DFT results

amorphous InZnO_x (In/Zn = 2/1), O atom (bonded to 4 Zn; 3.12 Å from the defect) at an O vacancy (charge 0; the missing O was bonded to 3 In and 1 Zn; nearest metals In at 1.7 Å, In at 2.2 Å, Zn at 2.3 Å, In at 2.7 Å and Zn at 3.4 Å) by HSE06 on r2SCAN geometries (remark: such values missed their lab check; a learned potential made the glass; it may ionize in a larger cell) => quadrupole coupling C_Q of ¹⁷O 1.95 MHz
amorphous In-Ga-Zn oxide (In:Ga:Zn = 1:2:1), O atom (bonded to 2 In and 1 Ga; 3.11 Å from the defect) at an O vacancy with one H 3.3 Å away (charge -1; as H on metal; the missing O was bonded to 2 Ga and 1 Zn; the metals nearest to the vacant site are In at 1.5 Å, Ga at 1.8 Å, Zn at 2.1 Å, In at 3.2 Å and Ga at 3.3 Å) by LAK on r2SCAN geometries (remark: such values missed their lab check; a learned potential made the glass; metals trap two of the electrons, and in HSE06 such forms are almost never as stable as charge +1) => quadrupole coupling C_Q of ¹⁷O 4.24 MHz
amorphous In-Zn oxide (In:Zn = 1:3), O atom (bonded to 4 Zn; 3.26 Å from the defect) at an O vacancy holding one H (charge +1; as H on metal; the missing O was bonded to 2 In and 2 Zn; nearest metals Zn at 1.9 Å, Zn at 2.2 Å, In at 2.4 Å, In at 2.4 Å and Zn at 3.1 Å) by r²SCAN (remark: such values missed their lab check; a learned potential made the glass) => quadrupole coupling C_Q of ¹⁷O -1.59 MHz, field-gradient asymmetry η 0.19
amorphous InGaO_x (In/Ga = 1/2), O atom (neighbours Ga at 1.86 Å (which has 4 O), Ga at 1.88 Å (4 O), In at 2.10 Å (6 O); 2.23 Å from the defect) at an O vacancy (charge 0; the missing O was bonded to 3 In and 1 Ga; nearest metals In at 1.7 Å, Ga at 2.1 Å, In at 2.3 Å, In at 2.4 Å and Ga at 3.0 Å) by HSE06 on r2SCAN geometries (remark: such values missed their lab check; a learned potential made the glass) => quadrupole coupling C_Q of ¹⁷O 4.67 MHz, field-gradient asymmetry η 0.18
amorphous In-Ga oxide (In:Ga = 1:5), O atom (bonded to 2 In and 1 Ga; 3.79 Å from the defect) at an O vacancy (charge +2; the missing O was bonded to 3 Ga; nearest metals Ga at 2.2 Å, Ga at 2.6 Å, Ga at 2.9 Å, Ga at 3.1 Å and Ga at 3.1 Å) by r²SCAN (remark: such values missed their lab check; a learned potential made the glass) => quadrupole coupling C_Q of ¹⁷O 4.61 MHz, field-gradient asymmetry η 0.73
amorphous In-Zn oxide (In:Zn = 5:1), O atom (bonded to 4 In; 2.80 Å from the defect) at an O vacancy (charge 0; the missing O was bonded to 2 In and 1 Zn; nearest metals In at 1.2 Å, In at 2.1 Å, Zn at 2.2 Å, Zn at 3.1 Å and In at 3.4 Å) by r²SCAN (remark: such values missed their lab check; a learned potential made the glass) => quadrupole coupling C_Q of ¹⁷O 2.21 MHz, field-gradient asymmetry η 0.84
amorphous Ga-Zn oxide (Ga:Zn = 1:2), O atom (bonded to 1 Ga and 3 Zn; 3.72 Å from the defect) at an O vacancy (charge +2; the missing O was bonded to 3 Zn; nearest metals Zn at 1.8 Å, Zn at 1.9 Å, Ga at 3.0 Å, Ga at 3.1 Å and Ga at 3.2 Å) by LAK on r2SCAN geometries (remark: such values missed their lab check; a learned potential made the glass; includes a lasting rearrangement of the glass) => quadrupole coupling C_Q of ¹⁷O -2.64 MHz
amorphous indium gallium zinc oxide with an atomic ratio of In:Ga:Zn = 4:2:3, O atom (bonded to 2 In and 2 Zn; 3.59 Å from the defect) at an O vacancy with one H 2.2 Å away (charge -1; as H on metal; the missing O was bonded to 2 In and 2 Ga; the metals nearest to the vacant site are In at 1.5 Å, Zn at 1.7 Å, In at 2.3 Å, Ga at 2.8 Å and Ga at 3.7 Å) by r²SCAN (remark: such values missed their lab check; a learned potential made the glass; metals trap two of the electrons, and in HSE06 such forms are almost never as stable as charge +1) => quadrupole coupling C_Q of ¹⁷O -2.23 MHz, field-gradient asymmetry η 0.25
amorphous In-Ga-Zn oxide (In:Ga:Zn = 1:4:1), O atom (bonded to 2 Ga and 1 Zn; 2.66 Å from the defect) at an O vacancy holding one H (charge +1; as H on metal; the missing O was bonded to 1 In, 1 Ga and 1 Zn; nearest metals Ga at 1.9 Å, In at 2.1 Å, Zn at 2.2 Å, Ga at 3.5 Å and Zn at 3.6 Å) by LAK on r2SCAN geometries (remark: such values missed their lab check; a learned potential made the glass) => quadrupole coupling C_Q of ¹⁷O 4.46 MHz
amorphous indium gallium zinc oxide with an atomic ratio of In:Ga:Zn = 2:1:3, O atom (bonded to 1 Ga and 3 Zn; 3.15 Å from the defect) at an O vacancy (charge 0; the missing O was bonded to 3 In and 1 Zn; nearest metals Zn at 1.9 Å, In at 1.9 Å, In at 2.1 Å, In at 2.3 Å and Ga at 3.3 Å) by LAK on r2SCAN geometries (remark: such values missed their lab check; a learned potential made the glass) => quadrupole coupling C_Q of ¹⁷O 2.06 MHz
amorphous InGaO_x (In/Ga = 1/1), O atom (bonded to 1 In and 2 Ga; to 2 In and 2 Ga without the defect; 2.78 Å from the defect) at an O vacancy with one H 3.3 Å away (charge -1; as H on metal; the missing O was bonded to 1 In and 2 Ga; the metals nearest to the vacant site are In at 1.5 Å, Ga at 1.7 Å, Ga at 2.7 Å, Ga at 3.5 Å and In at 3.7 Å) by LAK on r2SCAN geometries (remark: such values missed their lab check; a learned potential made the glass; metals trap two of the electrons, and in HSE06 such forms are almost never as stable as charge +1) => quadrupole coupling C_Q of ¹⁷O 5.76 MHz
amorphous InGaO_x (In/Ga = 3/1), O atom (bonded to 3 In and 1 Ga; 3.77 Å from the defect) at interstitial H (charge -1; as H on metal; nearest metals In at 1.8 Å, In at 1.9 Å, In at 2.9 Å, In at 3.2 Å and In at 3.3 Å) by r²SCAN (remark: such values missed their lab check; a learned potential made the glass; usually not the lowest form at this charge; the sign means little, as η is near 1) => quadrupole coupling C_Q of ¹⁷O -1.63 MHz, field-gradient asymmetry η 0.94
amorphous indium gallium zinc oxide with an atomic ratio of In:Ga:Zn = 1:3:6, O atom (bonded to 1 In and 2 Ga; 3.20 Å from the defect) at an O vacancy (charge 0; the missing O was bonded to 1 Ga and 3 Zn; nearest metals Ga at 1.6 Å, Zn at 1.7 Å, Zn at 1.8 Å, Zn at 2.7 Å and Zn at 3.0 Å) by HSE06 on r2SCAN geometries (remark: such values missed their lab check; a learned potential made the glass) => quadrupole coupling C_Q of ¹⁷O 5.19 MHz
a-InGaZnO4 (cooling rate 3 K/ps), O atom (bonded to 1 In, 1 Ga and 2 Zn; 3.11 Å from the defect) at an O vacancy (charge +2; the missing O was bonded to 1 In, 1 Ga and 1 Zn; nearest metals In at 2.1 Å, Ga at 2.4 Å, Zn at 2.7 Å, Ga at 3.6 Å and Ga at 3.7 Å) by HSE06 on r2SCAN geometries (remark: such values missed their lab check; a learned potential made the glass; includes a lasting rearrangement of the glass) => quadrupole coupling C_Q of ¹⁷O -2.73 MHz
amorphous GaZnO_x (Ga/Zn = 1/5), O atom (bonded to 2 Ga and 1 Zn; 2.96 Å from the defect) at an O vacancy (charge 0; the missing O was bonded to 2 Ga and 1 Zn; nearest metals Ga at 1.5 Å, Ga at 1.5 Å, Zn at 2.1 Å, Zn at 3.0 Å and Zn at 3.4 Å) by r²SCAN (remark: such values missed their lab check; a learned potential made the glass) => quadrupole coupling C_Q of ¹⁷O 3.51 MHz, field-gradient asymmetry η 0.76
amorphous In-Zn oxide (In:Zn = 1:2), O atom (bonded to 2 In and 1 Zn; 3.31 Å from the defect) at an O vacancy with one H 4.2 Å away (charge -1; as H on metal; the missing O was bonded to 2 In and 2 Zn; the metals nearest to the vacant site are In at 1.6 Å, Zn at 2.0 Å, Zn at 2.5 Å, In at 3.1 Å and Zn at 3.3 Å) by HSE06 on r2SCAN geometries (remark: such values missed their lab check; a learned potential made the glass; it may ionize in a larger cell; metals trap two of the electrons, and in HSE06 such forms are almost never as stable as charge +1) => quadrupole coupling C_Q of ¹⁷O -4.42 MHz
amorphous indium gallium zinc oxide with an atomic ratio of In:Ga:Zn = 1:1:2, O atom (bonded to 1 Ga and 2 Zn; 2.92 Å from the defect) at an O vacancy (charge +2; the missing O was bonded to 1 Ga and 2 Zn; nearest metals Zn at 2.4 Å, Zn at 2.5 Å, Ga at 3.0 Å, Zn at 3.1 Å and Ga at 3.3 Å) by HSE06 on r2SCAN geometries (remark: such values missed their lab check; a learned potential made the glass) => quadrupole coupling C_Q of ¹⁷O 5.46 MHz
amorphous In-Ga-Zn oxide (In:Ga:Zn = 2:3:1), O atom (bonded to 2 Ga and 2 Zn at 1.89 to 2.05 Å), defect-free, quenched sample 6 by r2SCAN with semicore states (remark: such values missed their lab check; a learned potential made the glass) => quadrupole coupling C_Q of ¹⁷O -1.56 MHz
amorphous GaZnO_x (Ga/Zn = 1/1), O atom (bonded to 2 Ga and 2 Zn at 1.84 to 2.20 Å), defect-free, quenched sample 7 by r2SCAN with semicore states (remark: such values missed their lab check; a learned potential made the glass; the sign means little, as η is near 1) => quadrupole coupling C_Q of ¹⁷O 2.85 MHz
amorphous InGaO_x (In/Ga = 2/1), O atom (of a hydroxyl; neighbours In at 2.17 Å (which has 6 O), In at 2.29 Å (5 O), In at 2.38 Å (6 O); H at 0.985 Å; 0.98 Å from the defect) at interstitial H (charge -1; as a hydroxyl; nearest metals In at 2.4 Å, Ga at 2.4 Å, In at 2.6 Å, In at 2.6 Å and In at 3.1 Å) by HSE06 on r2SCAN geometries (remark: such values missed their lab check; a learned potential made the glass; metals trap two of the electrons, and in HSE06 such forms are almost never as stable as charge +1; includes a lasting rearrangement of the glass) => quadrupole coupling C_Q of ¹⁷O -4.28 MHz, field-gradient asymmetry η 0.65
amorphous GaZnO_x (Ga/Zn = 2/1), O atom (neighbours Ga at 1.86 Å (which has 5 O), Ga at 1.87 Å (5 O), Zn at 1.93 Å (4 O); 3.87 Å from the defect) at an O vacancy holding one H (charge +1; as H on metal; the missing O was bonded to 3 Ga; nearest metals Ga at 1.6 Å, Ga at 2.2 Å, Ga at 2.7 Å, Zn at 3.2 Å and Ga at 3.5 Å) by LAK on r2SCAN geometries (remark: such values missed their lab check; a learned potential made the glass) => quadrupole coupling C_Q of ¹⁷O 4.25 MHz, field-gradient asymmetry η 0.42
amorphous indium gallium zinc oxide with an atomic ratio of In:Ga:Zn = 2:1:1, O atom (bonded to 2 In and 2 Zn; 3.98 Å from the defect) at interstitial H (charge -1; as a hydroxyl; nearest metals Ga at 2.4 Å, In at 2.5 Å, Ga at 2.7 Å, Zn at 2.7 Å and In at 2.7 Å) by HSE06 on r2SCAN geometries (remark: such values missed their lab check; a learned potential made the glass; metals trap two of the electrons, and in HSE06 such forms are almost never as stable as charge +1; includes a lasting rearrangement of the glass) => quadrupole coupling C_Q of ¹⁷O -2.11 MHz
amorphous-phase Ga2O3, O atom (bonded to 3 Ga; 3.83 Å from the defect) at an O vacancy (charge 0; the missing O was bonded to 3 Ga; nearest metals Ga at 1.4 Å, Ga at 1.7 Å, Ga at 2.5 Å, Ga at 3.3 Å and Ga at 3.4 Å) by HSE06 on r2SCAN geometries (remark: such values missed their lab check; a learned potential made the glass) => quadrupole coupling C_Q of ¹⁷O 4.84 MHz
amorphous Ga-Zn oxide (Ga:Zn = 5:1), O atom (bonded to 3 Ga; 2.89 Å from the defect) at an O vacancy (charge 0; the missing O was bonded to 3 Ga; nearest metals Ga at 1.5 Å, Ga at 1.6 Å, Ga at 2.1 Å, Ga at 3.6 Å and Ga at 3.7 Å) by HSE06 on r2SCAN geometries (remark: such values missed their lab check; a learned potential made the glass) => quadrupole coupling C_Q of ¹⁷O 5.26 MHz